Crystal  Case  Functional  Remark  Result
Sn in place of one Zr atom 4.3 Å below the Si-terminated ZrSi2(021) surface  axes c < a < b  rev-vdW-DF2  -  height of Sn above the clean surface's top atoms -4.30 Å; displacement of Sn from the lattice site 0.32 Å; distance from Sn to the nearest Si 2.72 Å; Bader charge of Sn 0.39 e; largest displacement of a host atom 0.25 Å
tin replacing one titanium atom 4.2 Å below the silicon-terminated (021) face of C49-TiSi2  b the longest axis and a the shortest  rev-vdW-DF2  the real surface would probably be partly covered by its own adatoms  height of Sn above the clean surface's top atoms -3.88 Å; displacement of Sn from the lattice site 0.33 Å; distance from Sn to the nearest Si 2.62 Å; distance from Sn to the nearest Ti 3.12 Å; Bader charge of Sn 0.38 e; largest displacement of a host atom 0.27 Å